{"formula": "RuCoAl2", "sg": "P4/mmm", "case": "(110) surface plane, d_slab = 8.2 Å", "xc": "DFT-r2SCAN", "electron work function [eV]": 4.79}
{"formula": "NaCl-type lutetium bismuthide", "case": "(001) surface plane, d_slab = 9.2 Å", "xc": "DFT-r2SCAN", "electron work function [eV]": 3.75}
{"formula": "half-Heusler niobium iron antimonide", "case": "(110) surface plane, d_slab = 12.6 Å", "xc": "r²SCAN+rVV10", "remark": "doubtful", "electron work function [eV]": 4.19}
{"formula": "tetrapalladium sulfide", "sg": "P-421c", "case": "(100) surface plane, d_slab = 10.4 Å", "xc": "DFT-PBE", "electron work function [eV]": 4.78}
{"formula": "Bi3Se4", "case": "Te substituting for Se (6-fold site) in a sheet, 1 in 16", "xc": "DFT-PBE", "electron work function [eV]": 4.53}
{"formula": "Ir", "case": "(111) film, about 11 Å thick", "xc": "RPBE", "electron work function [eV]": 5.38}
{"formula": "Mg2Zn", "sg": "P-62m", "case": "(10-10) surface plane, d_slab = 9.3 Å", "xc": "DFT-PBE", "electron work function [eV]": 3.60}
{"formula": "fluorite-type cobalt disilicide", "sg": "Fm-3m", "case": "(111) surface plane, d_slab = 9.2 Å", "xc": "DFT-PBE", "electron work function [eV]": 5.06, "measured": "CoSi2 (Fm-3m): work function = 4.4 eV (approximate mid-value of reported values)"}
{"formula": "ordered ZrSi0.5Ge0.5", "sg": "P21/m", "case": "(010) surface plane, d_slab = 5.8 Å", "xc": "PW91", "electron work function [eV]": 3.49}
{"formula": "Ti3Pd5", "sg": "P4/mmm", "case": "(110) surface, 4.7 Å film", "xc": "DFT-PBE", "electron work function [eV]": 4.36}
{"formula": "B2 iron rhodium", "case": "(110) surface plane, d_slab = 12.6 Å", "xc": "DFT-r2SCAN", "electron work function [eV]": 4.82}
{"formula": "L12 Pd3Fe", "sg": "Pm-3m", "case": "(111) surface, 4.4 Å film", "xc": "DFT-PBEsol", "electron work function [eV]": 5.14}
{"formula": "Si2CGe", "sg": "I-42d", "case": "(110) surface plane, d_slab = 7.0 Å", "xc": "DFT-PBEsol", "electron work function [eV]": 4.64}
{"formula": "PtRu2GaAl2", "sg": "Cmmm", "case": "(100) surface plane, d_slab = 4.2 Å", "xc": "DFT-PBEsol", "electron work function [eV]": 4.92}
{"formula": "Au5CuSn6", "sg": "C2/m", "case": "(100) surface plane, d_slab = 6.6 Å", "xc": "DFT-PBEsol", "electron work function [eV]": 4.55}
{"formula": "Fe2Ni3", "case": "slab cut parallel to the (100) plane, film thickness ~7 Å, {211}-oriented with respect to the parent cubic axes", "xc": "DFT-PBEsol", "electron work function [eV]": 4.40}